Calculated properties

* solid Hf(C6H6NO)2(OiPr)2 (C6H6NO has SMILES Cc1cccc([O-])n1), molecular crystal, space group P21/c, 8 formula units per primitive cell, hypothetical packing copied from the Ti analogue: rev-vdW-DF2 average Hf–O bond length 2.025 Å, average Hf–N bond length 2.333 Å, shortest non-bonded O...H distance between molecules 2.18 Å, closest approach of carbon atoms in different molecules 3.26 Å, shortest non-bonded C...H distance between molecules 2.70 Å, shortest non-bonded Hf...C distance between molecules 4.18 Å